DFT results

According to r2SCAN meta-GGA, TiCr5 in Cmmm has an enthalpy of formation of 0.07 eV/atom.

At the r2SCAN meta-GGA level, InCm2SbO7 in No. 74 shows an enthalpy of formation of -2.62 eV/atom.